aqueous [Zn(C6H6NO6)(H2O)2]⁻, octahedral, singlet, ligand bound by 1 amine N and 3 carboxyl O; ligand, in any protonation state: nitrilotriacetate by B3LYP-D4/C-PCM with 12 explicit outer waters -> mean coordination bond length ⟨Zn–O(carboxyl)⟩ 2.110 Å, mean coordination bond length ⟨Zn–N(amine)⟩ 2.238 Å, average zinc–water bond length 2.119 Å, total number of HBs donated to the outer solvating waters 4, H-bond count with outer waters (solute as acceptor) 9